Calculated properties

HfO2 (space group Pca21), Sr on Hf's site, net spin 0 μB at charge 0 and 1 μB at charge -1
functional: DFT (r2SCAN)
remark: one charge is never the lowest (negative U)
generalized coordinate change ΔQ, charge states 0/-1: 6.79 amu^½ Å
ΔR<sub>max</sub> between charge states 0 and -1: 0.43 Å

α-cristobalite SiO2(101) with 4.9 single silanols per nm², band of the O-H stretch of weakly hydrogen-bonded OH bonded to Si (the lower in wavenumber of 2 such; one mode per cell) at the reacting site before the step O-SiMe3* + MoO2Cl2 → O-MoO2Cl* + SiMe3Cl (earlier: SiMe3(NMe2) binds at O-H and loses NMe2 as HNMe2), 1.6 nm² cell
functional: DFT (PBEsol)
remark: not checked against measurements; rough, from few k-points
total in-plane IR intensity per cell (both components added): 560 km/mol